Calculated properties

Crystal	Symmetry	Theory	Result
Li5AlS4	P21/m	r²SCAN	C44 16.4 GPa; C55 21.6 GPa; C66 20.7 GPa; C15 1.1 GPa; C25 -10.6 GPa; C35 12.4 GPa
NiVSe4	No. 8	r²SCAN+rVV10	C46 -9.0 GPa